Simulation summary

[detailed balance with unit sticking on rev-vdW-DF2] Ni(111) with adsorbed CH₃OH (remark: this method missed its lab check on binding energies): log10 of the desorption rate constant in s⁻¹ (200 °C) = 10.4, log10 of the desorption rate constant in s⁻¹ (300 °C) = 11.3, log10 of the desorption rate constant in s⁻¹ (400 °C) = 11.9
[LAK on r2SCAN geometries] amorphous InGaZnO₄ generated with a cooling rate of 270 K/ps, O atom (bonded to 1 Ga and 2 Zn; 2.78 Å from the defect) at interstitial H (charge -1; as H on metal; nearest metals Ga at 1.6 Å, Ga at 2.0 Å, In at 2.6 Å, Zn at 3.5 Å and Zn at 3.5 Å) (remark: such values missed their lab check; a learned potential made the glass; usually not the lowest form at this charge): quadrupole coupling C_Q of ¹⁷O = 4.95 MHz